Calculated properties

crystal & case & method & remark & result \\
\hline
reaction (CH₃)₂NNH₂* → CH₃N(CH₂)NH₂* + H* on Ir(111) precovered with 1.9 hfac per nm² & 1.61 nm² cell, hfac: hexafluoroacetylacetonate & harmonic transition-state theory on optB88-vdW//rev-vdW-DF2 & the same calculation in rev-vdW-DF2 missed its lab check on clean surfaces' barriers; may be too fast, as any rise to the separated fragments isn't counted & 200 °C forward rate constant, log10(k/s⁻¹) 4.3; 300 °C forward rate constant, log10(k/s⁻¹) 5.8; 400 °C forward rate constant, log10(k/s⁻¹) 6.9 \\
loss of one O atom from adsorbed CH$_3$C(CH)O to the Co/Si-terminated CoSi$_2$(110) surface, leaving CH$_3$CCH* and O* & - & harmonic transition-state theory on RPBE//rev-vdW-DF2 & - & 200 °C forward rate constant, log10(k/s⁻¹) 6.8; 300 °C forward rate constant, log10(k/s⁻¹) 7.9; 400 °C forward rate constant, log10(k/s⁻¹) 8.6; log10 of the reverse rate constant in s⁻¹ at 300 °C, per site at unit coverages -1.1 \\
reaction TiBr$_4$* + SiI$_3$* → TiBr$_3$* + SiBrI$_3$* on Si/Ti-terminated C54-TiSi$_2$(131) (axes a < b < c) & - & harmonic transition-state theory on rev-vdW-DF2 & this method missed its lab check on barriers; a reactant or product has no intact minimum; further bonds break past the saddle & log10 of the forward rate constant in site⁻¹ s⁻¹ at 200 °C and unit coverages 1.8; log10 of the forward rate constant in site⁻¹ s⁻¹ at 300 °C and unit coverages 3.7; log10 of the forward rate constant in site⁻¹ s⁻¹ at 400 °C and unit coverages 5.0 \\
the reaction Co(CO)4* → Co(CO)3* + CO* on Co/Si-terminated CoSi(100) precovered with 2.6 N(CH3)2 per nm² & 1.17 nm² cell & harmonic transition-state theory on optB88-vdW//rev-vdW-DF2 & the same calculation in rev-vdW-DF2 missed its lab check on clean surfaces' barriers; an adsorbed state may be short-lived; it may split as it lands; the barrier may be too high, as the path starts above the reactants' lowest state; the saddle is mainly another motion than the bond's breaking; may be too fast, as any rise to the separated fragments isn't counted & 200 °C forward rate constant, log10(k/s⁻¹) 6.6; 300 °C forward rate constant, log10(k/s⁻¹) 7.6; 400 °C forward rate constant, log10(k/s⁻¹) 8.3 \\
the reaction CH3CH* → CH2CH* + H* on Si/Ti-terminated Ti5Si3(0001) & - & harmonic transition-state theory on RPBE//rev-vdW-DF2 & the program warned about an electronic state & 200 °C forward rate constant, log10(k/s⁻¹) 5.4; 300 °C forward rate constant, log10(k/s⁻¹) 6.7; 400 °C forward rate constant, log10(k/s⁻¹) 7.7; log10 of the reverse rate constant in s⁻¹ at 300 °C, per site at unit coverages -1.1 \\
reaction AlH3(N(CH3)3)* → AlH3* + N(CH3)3* on Ru(0001) precovered with 1.3 hfac per nm² & 1.59 nm² cell, hfac: hexafluoroacetylacetonate & harmonic transition-state theory on rev-vdW-DF2 & this method missed its lab check on clean surfaces' barriers; it may split as it lands; may be too fast, as any rise to the separated fragments isn't counted & 200 °C forward rate constant, log10(k/s⁻¹) -6.5; 300 °C forward rate constant, log10(k/s⁻¹) -3.2; 400 °C forward rate constant, log10(k/s⁻¹) -0.8 \\
the reaction Si2H6* → 2 SiH3* on Si-terminated tetragonal WSi2(112) precovered with 12.9 O per nm² & 1.24 nm² cell & harmonic transition-state theory on optB88-vdW//rev-vdW-DF2 & the same calculation in rev-vdW-DF2 missed its lab check on clean surfaces' barriers; the surface itself rearranges; may include a further rebuilding of the surface; only an estimate, as no saddle converged & 200 °C forward rate constant, log10(k/s⁻¹) -18.9; 300 °C forward rate constant, log10(k/s⁻¹) -13.2; 400 °C forward rate constant, log10(k/s⁻¹) -9.2; log10 of the reverse rate constant in s⁻¹ at 300 °C, per site at unit coverages -12.7; log10 of the reactive sticking coefficient at 300 °C, neglecting site blocking by the layer -23.4 \\
the reaction Al(dmap)I2* → AlI2* + dmap* on Al-terminated NiAl(100) & dmap: 1-dimethylamino-2-propoxide & harmonic transition-state theory on rev-vdW-DF2 & this method missed its lab check on barriers; close to its periodic image, so may depend on the cell's size & 200 °C forward rate constant, log10(k/s⁻¹) 6.0; 300 °C forward rate constant, log10(k/s⁻¹) 7.3; 400 °C forward rate constant, log10(k/s⁻¹) 8.2; base-10 logarithm of the reactive sticking coefficient at 300 °C 0.0 \\
the reaction SiH4* → SiH3* + H* on Si-terminated NiSi2(111) precovered with 9.5 Cl per nm² & 1.15 nm² cell & harmonic transition-state theory on RPBE//rev-vdW-DF2 & the surface itself rearranges; the layer rearranges into a higher form than its reference, and a lower one may exist & 200 °C forward rate constant, log10(k/s⁻¹) -15.0; 300 °C forward rate constant, log10(k/s⁻¹) -10.6; 400 °C forward rate constant, log10(k/s⁻¹) -7.5; log10 of the reverse rate constant in s⁻¹ at 300 °C, per site at unit coverages 5.0; log10 of the reactive sticking coefficient at 300 °C, neglecting site blocking by the layer -24.7 \\
loss of one H atom from adsorbed CNH$_2$ to the Al/Ru-terminated RuAl(110) surface, leaving CNH* and H* & - & harmonic transition-state theory on RPBE//rev-vdW-DF2 & - & 200 °C forward rate constant, log10(k/s⁻¹) -0.1; 300 °C forward rate constant, log10(k/s⁻¹) 2.2; 400 °C forward rate constant, log10(k/s⁻¹) 3.9; log10 of the reverse rate constant in s⁻¹ at 300 °C, per site at unit coverages 1.9 \\
the reaction NH3* + F* → NH2* + HF* on Al/Cu-terminated θ-CuAl2(101) & - & harmonic transition-state theory on rev-vdW-DF2 & this method missed its lab check on barriers; a lower minimum lies just before the saddle & log10 of the forward rate constant in site⁻¹ s⁻¹ at 200 °C and unit coverages -1.2; log10 of the forward rate constant in site⁻¹ s⁻¹ at 300 °C and unit coverages 1.2; log10 of the forward rate constant in site⁻¹ s⁻¹ at 400 °C and unit coverages 2.9 \\
reaction TiF4* → TiF3* + F* on Al-terminated γ-TiAl(110) precovered with 6.6 C2H5 per nm² & A = 1.37 nm² & harmonic transition-state theory on RPBE//rev-vdW-DF2 & the surface itself rearranges; the layer rearranges into a higher form than its reference, and a lower one may exist; may include a further rebuilding of the surface; may be too fast, as any rise to the separated fragments isn't counted; the reactant is unbound in this method, so this means little & 200 °C forward rate constant, log10(k/s⁻¹) 12.3; 300 °C forward rate constant, log10(k/s⁻¹) 12.4; 400 °C forward rate constant, log10(k/s⁻¹) 12.5 \\
the reaction CHOH* → CH* + OH* on Al-terminated D023-ZrAl3(110) & - & harmonic transition-state theory on RPBE//rev-vdW-DF2 & - & 200 °C forward rate constant, log10(k/s⁻¹) 8.9; 300 °C forward rate constant, log10(k/s⁻¹) 9.5; 400 °C forward rate constant, log10(k/s⁻¹) 9.9; log10 of the reverse rate constant in s⁻¹ at 300 °C, per site at unit coverages -8.0 \\
reaction Hf(CH3)(NH2)Cp2* → Hf(NH2)Cp2* + CH3* on Hf/N-terminated HfN(100) & - & harmonic transition-state theory on optB88-vdW//rev-vdW-DF2 & the same calculation in rev-vdW-DF2 missed its lab check on barriers & 200 °C forward rate constant, log10(k/s⁻¹) 7.2; 300 °C forward rate constant, log10(k/s⁻¹) 8.2; 400 °C forward rate constant, log10(k/s⁻¹) 9.0; log10 of the reverse rate constant in s⁻¹ at 300 °C, per site at unit coverages 2.9 \\
reaction COH* → OH* + C* on Al/Cu-terminated η2-CuAl(001) (axes b < c < a) & - & harmonic transition-state theory on rev-vdW-DF2 & this method missed its lab check on barriers & 200 °C forward rate constant, log10(k/s⁻¹) 12.3; 300 °C forward rate constant, log10(k/s⁻¹) 12.5; 400 °C forward rate constant, log10(k/s⁻¹) 12.6; log10 of the reverse rate constant in s⁻¹ at 300 °C, per site at unit coverages -2.0 \\
I loss from SiH$_2$I$_2$* to give SiH$_2$I* and I* on the Si-terminated (10-12) facet of NbSi$_2$ already carrying 9.1 Cl adatoms per nm² & A = 1.53 nm² & harmonic transition-state theory on RPBE//rev-vdW-DF2 & the surface itself rearranges; the layer rearranges into a lower form than its reference; it may split as it lands; the layer has a lower arrangement that the search missed; counts from the reactant's rearranged layer; the top may be too high, as its layer is in a higher form than the reactant's; the search may have missed a lower arrangement of the layer; may include a further rebuilding of the surface; the reactant is unbound in this method, so this means little & 200 °C forward rate constant, log10(k/s⁻¹) -30.8; 300 °C forward rate constant, log10(k/s⁻¹) -23.3; 400 °C forward rate constant, log10(k/s⁻¹) -18.0 \\